Calculated properties

MgSiCo2 in Fm-3m / PET-OMat-S (machine-learned potential) / shear modulus (Hill average) 82.30 GPa / Young's modulus (Hill average) 211.4 GPa / elastic constant C11 247.2 GPa / elastic constant C12 121.2 GPa / elastic constant C44 98.37 GPa / Poisson's ratio (Hill average) 0.284
Pd2Ba2SeS3 in Ima2 / MACE-MPA-0+D3(BJ) (machine-learned potential) / transverse speed of sound in a polycrystal 1.790 km/s / elastic Debye temperature 203.3 K
GaCo2Ge in Fm-3m / DFT (LDA) / net moment 0.27 μB per atom
PbLaCsF6 in P321, P3-type order, 40% pairs of dissimilar atoms / DFT-r2SCAN / volume 17.2 Å³ per atom